At the DFT-PBEsol level, Cd₂₄Be₇SnSe₃₂ in P-43m shows a crystal density of 5.52 g/cc and an energy relative to the most stable decomposition products of 48 meV/atom.
At the DFT-r2SCAN level, NbMnB₃ in Cmcm shows a crystal density of 6.67 g/cc, an energy relative to the most stable decomposition products of 3 meV/atom, a cohesive energy Ec of 6.29 eV atom⁻¹ and a density of states at the Fermi energy of 0.27 per eV per atom.
According to r²SCAN0, Ba₇Sr₈LaO₁₆ in R-3m has a crystal density of 5.73 g/cc and an energy relative to the most stable decomposition products of 49 meV/atom.
According to DFT-r2SCAN, NaAcS2 in I41/amd has a crystal density of 4.70 g/cc, an energy relative to the most stable decomposition products of -31 meV/atom and a cohesive energy Ec of 4.74 eV atom⁻¹.
At the r²SCAN+rVV10 level, Ca2AgZn in P4/mmm shows a crystal density of 4.34 g/cc, an energy relative to the most stable decomposition products of 34 meV/atom, a cohesive energy Ec of 2.55 eV atom⁻¹ and a density of states at the Fermi energy of 0.67 per eV per atom.
At the DFT-r2SCAN level, Sr3Sc4O9 in R3 shows a crystal density of 4.45 g/cc, an energy relative to the most stable decomposition products of 39 meV/atom and a cohesive energy Ec of 6.45 eV atom⁻¹.
According to r²SCAN+D4, Sb₂TeSe₂ in R-3m has a crystal density of 6.02 g/cc and an energy relative to the most stable decomposition products of 48 meV/atom.
At the r²SCAN+U level, NaZn(SO₄)F in C2/c shows a crystal density of 3.65 g/cc and an energy relative to the most stable decomposition products of -10 meV/atom.
At the r²SCAN+rVV10 level, Rb₄OI in P4/nmm shows a crystal density of 3.00 g/cc, an energy relative to the most stable decomposition products of 33 meV/atom, a cohesive energy Ec of 2.40 eV atom⁻¹ and a density of states at the Fermi energy of 0.23 per eV per atom.
According to DFT-r2SCAN, lead(II) oxide in Fm-3m (spin-unpolarized) has a crystal density of 10.45 g/cc, a cohesive energy Ec of 3.83 eV atom⁻¹ and a density of states at the Fermi energy of 0.013 per eV per atom. As measured, PbO (phase not stated) has a density of 9.3 g/cm³ and a cohesive energy of 661.5 kJ/mol (298.15 K, atomisation enthalpy at 298 K).
According to DFT-r2SCAN, Ba₃Cu₂O₅ in Immm has a crystal density of 6.33 g/cc, an energy relative to the most stable decomposition products of 26 meV/atom and a cohesive energy Ec of 4.84 eV atom⁻¹.
According to DFT-r2SCAN, AgCd2GaS4 in P2 has a crystal density of 4.70 g/cc, an energy relative to the most stable decomposition products of 33 meV/atom and a cohesive energy Ec of 3.14 eV atom⁻¹. As measured, AgCd2GaS4 (orthorhombic, Pmn21) has a density of 4.7557 g/cm³ (X-ray density).